Computed values

CuTa2 (I4/mcm, tetragonal) by r²SCAN -> incompressibility 213 GPa
Cl3RbZn (Cmc21, orthorhombic) by r2SCAN+rVV10 -> incompressibility 15 GPa
N-melilite (N4O3Si3Y2) by r²SCAN -> incompressibility 171 GPa
Cu2S2Se2SiZn (C2, monoclinic) by r²SCAN -> incompressibility 78 GPa
Ga5As3Te3 (Pmm2) by r²SCAN -> incompressibility 49 GPa
Ga3YZr (Cmcm, orthorhombic) by r²SCAN -> incompressibility 96 GPa
Hf2Sb3Te (Cm, monoclinic) by r²SCAN -> incompressibility 81 GPa
Hf2Zn (I4/mmm, tetragonal) by r2SCAN+rVV10 -> incompressibility 121 GPa
LiS2Sc (R-3m, rhombohedral) by r²SCAN -> incompressibility 59 GPa
Al2WO6 (P-31m) by r²SCAN -> incompressibility 270 GPa
PbSe4Tl2Zr (C2/c, monoclinic) by r²SCAN -> incompressibility 40 GPa
AgIn3Zr4 (I4/mmm, tetragonal) by r²SCAN -> incompressibility 103 GPa
ordered CdGeAs1.5P0.5 (C2, monoclinic) by r2SCAN+rVV10 -> incompressibility 67 GPa
spinel CdFe2O4 (Fd-3m) by r2SCAN+U -> incompressibility 170 GPa
full-Heusler InNi2Zr by r²SCAN -> incompressibility 154 GPa
STe3Y3 (I4132, cubic) by r²SCAN -> incompressibility 47 GPa